Simulation summary

With DFT-PBEsol, we obtain for the O adatom on the (111) surface of iridium in Fm-3m, #225 (surface: vicinal (332) (unreconstructed), step: B (close-packed, triangular microfacet), terrace width: 12.5 Å, coverage: 1 O/8.1 Å of step, site: mid-terrace hcp hollow, coordination: 3 Ir_terrace) a height above the unrelaxed terrace of 1.25 Å and a shortest O-Ir distance of 2.04 Å.
With HSE06 on r2SCAN geometries, we obtain for an O atom (bonded to 2 In and 2 Zn; 3.21 Å from the defect) at an O vacancy holding one H (charge -1; as H on metal; the missing O was bonded to 1 In and 3 Zn; nearest metals Zn at 1.9 Å, Zn at 2.1 Å, Zn at 2.1 Å, In at 2.2 Å and Zn at 3.1 Å) in amorphous indium-zinc oxide (1:3 In:Zn) (remark: such values missed their lab check; a learned potential made the glass; it may ionize in a larger cell; metals trap two of the electrons, and in HSE06 such forms are almost never as stable as charge +1) a quadrupole coupling C_Q of ¹⁷O of 3.37 MHz.
With DFT-HSE06, we obtain for Au on the Hf site in m-hafnia (-3 charge state, Au relaxes to an interstitial-like position next to the vacated site) an on-site force constant of Au (softest direction) of 4.5 eV/Å², an on-site force constant of Au (intermediate direction) of 7.4 eV/Å² and an on-site force constant of Au (stiffest direction) of 34.0 eV/Å².
With DFT-r2SCAN, we obtain for a C dangling bond (backed by three Si) with added H near the interface of SiO2 on the polar faces of 4H-SiC (model 2) (0.9 Å into the 4H-SiC from interface 2, the C face, (000-1), of 4H-SiC against SiO2) (remark: one site in one model; a lower structure may be missing; the same calculation in HSE06 missed its lab check) a passivation reaction energy (negative if exothermic) exchanging atoms with H2 molecules (Fermi level at mid-gap of 4H-SiC) of -2.15 eV.
Calculations on interstitial O in amorphous In-Ga-Zn oxide (In:Ga:Zn = 2:1:1) (at a site where it rests at charge 0 as a peroxide ion, with O bonded to In at 2.25 Å, In at 2.27 Å, In at 2.28 Å, and O bonded to In at 2.15 Å, In at 2.59 Å) with DFT-r2SCAN (remark: a learned potential made the glass; not checked against measurements, and a related check on crystals missed; a single hole may be bound too weakly; one site in one model; a lower form of another sort isn't counted) yield a transition level above valence band (-1/-2) of 0.05 eV.
With HSE06-D3(BJ)//r2SCAN+rVV10, we obtain for the etch step (*Si)2(*SiH)SnH + HCl(g) → (*Si)(*SiH)SnHCl + *SiH (HCl breaking the Sn-Si back bond; Sn in place of the reacting Si atom) on Si(100)-(2×1), with one H on each dimer atom (1.18 nm² cell) (remark: not checked against measurements) an adsorption energy before reaction (negative if bound) of -0.23 eV and a reaction energy (from the separated reactants to the product) of -0.04 eV.
With ωB97M-V//r2SCAN+rVV10, we obtain for the ligand transfer O* + TaF5 → O-TaF4* + F*, which hands F to a top In atom (originally bonded to 5 O) on clean (111) surface of bixbyite In₂O₃ (1.78 nm² surface cell) (remark: not checked against measurements; the ligand ends on another atom) a reaction energy (from the separated reactants to the product) of -2.34 eV.
With HSE06 on r2SCAN geometries, we obtain for an O atom (bonded to 2 Ga and 1 Zn at 1.81 to 1.93 Å) in amorphous gallium-zinc oxide (1:1 Ga:Zn) (non-defective cell, melt-quench realization 3) (remark: such values missed their lab check; a learned potential made the glass) a quadrupole coupling C_Q of ¹⁷O of 5.43 MHz.
With HSE06 (relaxed in HSE06), we obtain for an O vacancy holding one H in amorphous In-Ta oxide (In:Ta = 5:1) (mean over sites, Fermi level at the conduction band minimum, against ½O2 and ½H2) (remark: a learned potential made the glass; not checked against measurements; single trapped electrons weren't searched, and may be lower in hybrids; at some sites another trap is over 1 eV lower) a formation energy (charge -1) of 4.54 eV.
With DFT-r2SCAN, we obtain for an O vacancy with added 2 H near the interface of HfO2/SiO2 on Si0.75Ge0.25(001) strained to Si (0.9 Å into the amorphous SiO2 from interface 1, the upper (001) face of Si0.75Ge0.25 against SiO2) (remark: one site in one model; not checked against measurements) a binding energy (positive if bound) relative to 2 free H atoms (charge 0 before and after) of 5.98 eV, a binding energy (positive if bound) relative to 2 free H atoms (Fermi level at the VBM of Si0.75Ge0.25) of 5.98 eV, a binding energy (positive if bound) relative to 2 free H atoms (Fermi level at mid-gap of Si0.75Ge0.25) of 5.98 eV and a binding energy (positive if bound) relative to 2 free H atoms (Fermi level at the CBM of Si0.75Ge0.25) of 5.98 eV.
Calculations on a Zn atom (bonded to 4 O; 3.37 Å from the defect) at an O vacancy holding one H (charge +1; as H on metal; the missing O was bonded to 3 In and 1 Ga; nearest metals Ga at 1.7 Å, In at 2.4 Å, In at 2.4 Å, In at 2.8 Å and Zn at 3.5 Å) in amorphous In-Ga-Zn oxide (In:Ga:Zn = 5:1:6) with HSE06 on r2SCAN geometries (remark: such values missed their lab check; a learned potential made the glass) yield a quadrupole coupling C_Q of ⁶⁷Zn of 18.7 MHz.
Calculations on a bilayer of SnSSe (Se-Sn-S from the bottom) on ZrSe2 in AbC AcB stacking (sites lettered from the bottom, anions in capitals, strained to a common lattice) with rev-vdW-DF2 with spin-orbit coupling (remark: not checked against measurements) yield a valence band maximum relative to the vacuum above (at Γ) of -5.851 eV, a share of the valence band maximum on layer 1 from the bottom of 98 %, a share of the valence band maximum on layer 2 from the bottom of 2 %, a conduction band minimum relative to the vacuum above (at M) of -5.657 eV, a share of the conduction band minimum on layer 1 from the bottom of 4 % and a share of the conduction band minimum on layer 2 from the bottom of 96 %.
With PBEsol on HSE06 geometries, we obtain for a pair made of Ga on the Zr site and Ge on the Zr site in baddeleyite (zirconium dioxide) (charge 0, spin 1/2, about C1 symmetry, nucleus: Zr with 7 O at 2.02 to 2.37 Å, 2.37 Å from the atom with the most spin) (remark: a lower, rearranged state exists; the isotropic part is numerically unsure by about 3 MHz; the isotropic part lacks core polarization) an isotropic ⁹¹Zr hyperfine coupling a of -6.04 MHz.
Calculations on the reaction 1/2 H2(g) → H(surface) on H-adsorbed Ru(10-10) (θ = 17.4 H/nm², initially adsorbate-free surface) (0.92 nm² surface cell) with RPBE//r2SCAN+rVV10 (remark: r2SCAN+rVV10 missed its lab check; r2SCAN+rVV10's magnetism here may be an artefact) yield a mean reaction energy (from zero up to this coverage) of -0.33 eV and a mean reaction energy (from 13.1 per nm² up to this coverage) of -0.17 eV.
Calculations on a pair made of Ge on the Al site and a vacancy on the N sublattice in wurtzite aluminum nitride in P6₃mc, #186 (charge +1, spin 1/2, about Cs symmetry, nucleus: Al with 4 N at 1.88 to 1.90 Å, 6.17 Å from the atom with the most spin, mean of 2 alike) with DD-PBE0 on HSE06 geometries (remark: the isotropic part lacks core polarization) yield an isotropic ²⁷Al hyperfine coupling a of 11.3 MHz and an axial ²⁷Al hyperfine coupling b (A∥ = a + 2b) of 1.32 MHz.
Calculations on H_i near the HfO₂/GaN(0001) interface (z = 3.9 Å into the a-HfO₂ from interface 1, GaN Ga face (0001) against amorphous HfO₂, coordination 1 O (q = +1) and 3 Hf (q = -1)) with HISS (remark: one site in one model; shallow levels aren't counted; includes a wider rearrangement of the stack) yield a stable charge across the gap of GaN of 1 e.
Calculations on the aqueous cleavage of the Ge-Ge bond of GeH3-GeH3 (a cluster model of germanium) by F⁻ with NH4⁺ (3 further explicit waters, etchant at 1 mol/L, its parts already together, direct path with no adduct) with LC-ωPBE-D3(BJ)/SMD//B3LYP-D4 (remark: this method missed its lab check; ωB97M-V's barriers for Ge and SiGe are far above those from measured etch rates) yield a Gibbs energy barrier at 25 °C (largest rise from the reactants or any minimum reached first) of 161.7 kJ/mol and a log10 of the Eyring rate per bond in s⁻¹ (25 °C, 1 mol/L of preassociated etchant) of -15.5.
Calculations on CHOH on C₆H₆-precovered Mo(321) (1.2 C₆H₆/nm²) (surface cell area 1.67 nm²) with rev-vdW-DF2 (remark: this method missed its lab check on clean surfaces) yield a formation energy (against CH4(g), H2O(g) and H2(g)) of 0.96 eV.
With DFT-r2SCAN, we obtain for a free-standing 1.75 nm thick (100) film of CoSi in P213 (32 atomic layers, both faces Co/Si-terminated and cut 0.87 Å above the next Co/Si layer, with 5.2 N atoms/nm² adsorbed in an ordered layer on the top face, 300 K, current along the more conductive in-plane <100> axis) (remark: not checked against measurements; magnetic here, unlike the bulk, perhaps spuriously; functionals differ widely on its moments) a ballistic conductance per width of 3.14 G₀/nm, a ballistic conductance per cross-sectional area of 0.139 ×10¹⁵ S/m², a ratio to the bulk's ballistic conductance per area of 2.11, a ratio to the bulk's conductivity (at the same constant relaxation time) of 2.21, a share of the ballistic conductance in the majority spin channel of 58 % and a ratio to the clean film's ballistic conductance (along the same crystal direction) of 0.712.
Calculations on MgZnO2 (Pmc21) with Sn on 3.12% of the Zn sites (6.6×10²⁰ cm⁻³) (ordered alloy, periodic array of neutral dopants, at the undoped r2SCAN lattice, no spin-orbit coupling) with TASK on r2SCAN geometries (remark: not checked against measurements) yield a calculated mean energy of the impurity band in the gap (above the valence band edge) of 2.11 eV, a calculated bottom of the impurity band in the gap (above the valence band edge) of 2.04 eV, a calculated top of the impurity band in the gap (above the valence band edge) of 2.13 eV, a filling of the impurity band in the gap of 100 %, a share on Sn of the impurity band in the gap of 28 % and a share on Sn's neighbors of the impurity band in the gap of 57 %.
With r2SCAN+rVV10, we obtain for a supported Mo_6 cluster on bare hex-La₂O₃(0001) (energetically best arrangement flat on the substrate) (remark: the flat form isn't level) a shortest Mo-Mo distance within the cluster of 2.22 Å, a shortest distance to a surface O atom of 2.06 Å, a net Bader charge on the cluster of 0.83 e, a net Hirshfeld spin moment on the cluster of 0.2 μB and an adhesion energy against the free cluster frozen in this shape (positive if bound) of 7.86 eV.
With rev-vdW-DF2//r2SCAN+rVV10, we obtain for the reaction GeCl2(g) → GeCl2* (addition to dangling bonds; the Ge atom bridges the two sites) at two bonded surface atoms (bare Ge and bare Ge) on hydrogen-passivated germanium (110) surface outside the reaction site (1.36 nm² surface cell) (remark: not checked against measurements) a reaction energy (from the separated reactants to the product) of -0.51 eV.
With rev-vdW-DF2, we obtain for Rh in place of one Pd atom 3.9 Å below the Pd(100) surface (remark: this method missed its lab check on pure metals) a substitution energy (Rh taken from solid Rh, Pd returned to solid Pd) of 0.25 eV.
Calculations on InMe3 adsorbed on hydroxylated α-Al2O3(1-102), with 4.1 terminal OH and 4.1 bridging OH per nm² (adsorbed without dissociation, 0.82/nm²) with r2SCAN+rVV10 yield a net Bader charge on the adsorbate of -0.02 e and a vacuum level shift on adsorption of -0.26 eV.
With r2SCAN+rVV10, we obtain for the reaction SiH2Cl2 → SiH2Cl* + Cl* (dissociative adsorption) on bare wurtzite ZnO(10-10) (1.34 nm² supercell) (remark: not checked against measurements; includes a rearrangement of the surface) an adsorption energy before reaction (negative if bound) of -2.72 eV.
Calculations on C on N's site with added H near the interface of Al2O3 on GaN(0001) (interface 1 (Al₂O₃ on Ga-polar GaN(0001)), 1.5 Å into the GaN) with HISS (remark: one site in one model; includes a wider rearrangement of the stack; its depth differs with its charge; not checked against measurements) yield a binding energy (positive if bound) relative to a free H atom (charge +4 before and after) of 3.40 eV, a binding energy (positive if bound) relative to a free H atom (charge +3 before and after) of 2.70 eV and a binding energy (positive if bound) relative to a free H atom (charge +2 before and after) of 2.66 eV.
Calculations on EtOH adsorbed on bare tetragonal SrTiO3(001), SrO-ended (coverage 0.83 per nm², reacted: split into C2H5O (on Sr) and H (on O), 1 O-H bond opened) with ωB97M-V//r2SCAN+rVV10 (remark: not checked against measurements; the real surface's reconstruction is left out) yield a reactive adsorption energy from the gas (negative if exothermic) of -1.60 eV.
Calculations on heavily magnesium-doped SiGe (F-43m, 1.5×10²¹ dopant atoms/cm³ on 6.25% of the silicon sites) (ordered alloy supercell, periodic charge-neutral doping, pristine r2SCAN lattice constants, SOC not included) with DFT-r2SCAN (remark: not checked against measurements; one dopant per cell can't show mixed charge states) yield a number of free holes per dopant of 2.
With r2SCAN-D4//ωB97X-D3(BJ), we obtain for the homogeneous gas-phase protolytic reaction between Ti(CH₃)Cl₃ and HI producing TiCl₃I and CH₄ (remark: the same calculation in ωB97M-V missed its lab check on activation energies) an activation enthalpy at 298 K (from separated reactants, singlet path) of 44.5 kJ/mol.
With optB88-vdW on rev-vdW-DF2 geometries, we obtain for an ordered monolayer of the amine C12H27N (R-NH2 → RNH2*, R = dodecyl) on bare TiC(100) (4.29 molecules per nm², 2 per cell) (remark: not checked against measurements; noisy by about 0.05 eV) a work function of the uncoated surface of 4.70 eV.
Calculations on a Zn atom (bonded to 4 O; 2.37 Å from the defect) at interstitial H (charge +1; as a hydroxyl; nearest metals Zn at 2.3 Å, Zn at 2.4 Å, Zn at 2.5 Å, In at 2.6 Å and Zn at 2.7 Å) in amorphous In-Zn oxide (In:Zn = 1:2) with HSE06 on r2SCAN geometries (remark: such values missed their lab check; a learned potential made the glass; includes a lasting rearrangement of the glass) yield a quadrupole coupling C_Q of ⁶⁷Zn of -16.3 MHz.
With DFT-r2SCAN, we obtain for Na on Cd's site at the Cd core of the 30° Shockley partial in CdTe in F-43m (Burgers vector 1/6⟨112⟩, line along ⟨110⟩, glide plane (111), core structure: glide set, unreconstructed, one defect per 18.5 Å of line) a distance from Na to its nearest atom (in the bulk, charge -1) of 2.95 Å and a Löwdin charge of Na (in the bulk, charge -1) of 0.60 e.